DFT results

TASK predicts that the O interstitial near the amorphous HfO₂/monolayer WS₂ interface (d = 3.7 Å from interface 2 into a-HfO₂, bonding: 2 Hf (q = 0), 4 Hf (q = -2)) (remark: one site in one model; a metastable level in HSE06; the defect moves or rebonds away from this site; its depth differs with its charge; the same calculation in HSE06 missed its lab check) has a defect level (0/-1) above the valence band edge of monolayer WS₂ of 1.05 eV.